Simulation summary

Compound; Space group; System; Method; Remark; Result; experiment
L12 TiPd₃; -; -; revPBE; doubtful; average DOS within approximately ±0.2 eV of the Fermi level 0.381 states/eV per atom; -
In₂Ga₂NSb₃; R3m; -; PBEsol; -; average DOS within approximately ±0.2 eV of the Fermi level 0.273 states/eV per atom; -
SiO₂; P3₁21; +3.6% (0001) biaxial strain, out-of-plane dimension fixed; r2SCAN; -; low-frequency dielectric constant 4.3; unstrained SiO2 (quartz, P3121): static permittivity = 4.5 (approximate)
Si₂CO₆; C2; [010] axis strained uniaxially by +2%; PBE; -; "longest O bond length in the first coordination shell 1.625 Å; average strain perpendicular to the loading direction -0.525 %"; -
MoNbSe4; Cmmm; on the lattice of MoVSe4; PBE; -; average DOS within approximately ±0.2 eV of the Fermi level 0.698 states/eV per atom; -
TiVCl6; P-31m; +1.6% uniaxial strain along [0001]; PBE+D3(BJ); -; "a 6.123 Å; cell parameter along the c axis 5.844 Å; crystal density 2.727 g cm⁻³; average nearest-neighbour interatomic distance 2.381 Å; shortest Ti–neighbor distance in the first coordination shell 2.379 Å; longest Ti bond length in the first coordination shell 2.379 Å"; -
In₂AlSb₂As; P3m1; -1.2% equibiaxial strain in (0001); r2SCAN; -; "elastic strain energy 3.136 meV atom⁻¹; average in-plane normal stress (+ tensile, − compressive) -1.369 GPa"; -
GaAlNP; Pmm2; -; rSCAN; doubtful; average DOS within approximately ±0.2 eV of the Fermi level 0.017 states/eV per atom; -
vanadium tantalum oxide VTaO₄; Cmc2₁; P = 5 GPa; PBEsol; -; theoretical E_g 0.18 eV; -
InAlPSb; Pmm2; +2% biaxial strain in the (001) plane, other dimensions held; revPBE+D3(BJ); -; "elastic strain energy 8.644 meV atom⁻¹; average in-plane normal stress (+ tensile, − compressive) 2.524 GPa"; -
lutetium scandium aluminum oxide LuScAl₂O₆; P4/mmm; -; PBE; -; "crystal density 6.294 g cm⁻³; average nearest-neighbour interatomic distance 1.978 Å; a 5.167 Å; cell parameter along the c axis 3.655 Å; Sc-site bond length averaged over the 12 nearest neighbours 2.582 Å"; -
intermetallic LiPtInGa; F4̄3m; using the LiPtAgGa cell parameters; WC; -; theoretical E_g 0.00 eV; -